{"formula": "In2O3 in the amorphous phase", "case": "In atom (neighbours O at 2.07, 2.09, 2.17, 2.18 and 2.30 Å; nearest metal In at 3.14 Å; 5.12 Å from the defect) at an O vacancy with one H 3.3 Å away (charge 0; as H on metal; the missing O was bonded to 3 In; the metals nearest to the vacant site are In at 1.6 Å, In at 2.1 Å, In at 2.4 Å, In at 3.1 Å and In at 3.8 Å)", "xc": "LAK on r2SCAN geometries", "remark": "a learned potential made the glass; this form is never the stable one in HSE06", "s-projected atomic spin population (PAW sphere) [electrons]": 0.004, "on-site p spin magnetisation within the PAW radius [electrons]": 0.002, "d-orbital spin population in the atom's PAW sphere [electrons]": 0.001}
{"formula": "a bilayer of ZrSSe (S-Zr-Se from the bottom) on SnS2 in AbC BcA stacking", "case": "sites lettered from the bottom, anions in capitals, strained to a common lattice", "xc": "r2SCAN+rVV10", "remark": "not checked against measurements", "total energy referenced to the AbC AbC stacking order [meV per unit cell]": 14.25, "interlayer gap Δz between the interfacial atomic planes [Å]": 3.114, "out-of-plane potential difference (top minus bottom, in vacuum) [mV]": 0.4, "interlayer C-mode frequency (rigid-layer approximation) [cm^-1]": 14.0, "interlayer breathing mode frequency in the rigid-layer approximation [cm^-1]": 32.5, "net electron gain of the top layer from the bottom layer [×10¹² cm⁻²]": -1.46}
{"formula": "V_As defect in the vicinity of the interface between HfO2 and the Ga-terminated (001) surface of GaAs", "case": "4.7 Å into the GaAs from interface 1, the upper cation-terminated (001) face of GaAs against HfO2, at a site bonded to 4 Ga, Fermi level at the VBM of GaAs, against grey As", "xc": "r²SCAN", "remark": "one site in one model; not converged with the cell's size; not checked against measurements", "defect formation energy in charge state -1 [eV]": 4.11}
{"formula": "a Si vacancy near the interface of SiO2 on 4H-SiC(1-100)", "case": "1.0 Å into the 4H-SiC from interface 1, at a site bonded to 3 C + 1 O", "xc": "HSE06", "remark": "one site in one model; the defect moves or rebonds away from this site; this method missed its lab check", "C-13 isotropic hyperfine constant (A_iso) on the maximum-spin atom, charge state +1 [MHz]": 149.1}